Calculations on indium zirconium telluride (InZr4Te8) (space group R-3m) with r2SCAN+rVV10 yield an elastic constant (C11) of 76.3 GPa, an elastic constant (C12) of 15.2 GPa, an elastic constant (C13) of 7.9 GPa, an elastic constant (C33) of 26.6 GPa, an elastic constant (C44) of 16.6 GPa and an elastic constant (C14) of -6.7 GPa.